Simulation summary

| Crystal | Symmetry | System | Functional | Remark | top zone-centre optical mode [cm-1] |
|---|---|---|---|---|---|
| W2Co3Cu | R-3m | on the lattice of Nb2Co3Cu | DFT-PBEsol | without LO-TO splitting | 391 |
| hexagonal EuIr3B2 | #191 | - | DFT-HSE06 | without LO-TO splitting | 662 |
| CdSe | R3m | -1% uniaxial strain along [1-100] | DFT-PBEsol | without LO-TO splitting | 197 |
| In4LaY | F-43m | - | PET-OMAD-S (machine-learned potential) | without LO-TO splitting | 203 |